Calculated properties

With DFT (r2SCAN), we obtain for interstitial palladium atom at a 90° Shockley partial dislocation in Ge in Fd-3m (Burgers vector 1/6⟨112⟩, line along ⟨110⟩, glide plane (111), core structure: glide set, with the double-period reconstruction, one defect per 16.1 Å of line) a Pd nearest-neighbour distance at the dislocation core (q = 0) of 2.47 Å, a Löwdin charge on Pd at the dislocation core in charge state 0 of 0.33 e, a lowest-energy site to core center distance (q = 0) of 1.7 Å and a Voronoi excess volume, before segregation, of its most favourable core site at charge 0 of 2.1 %.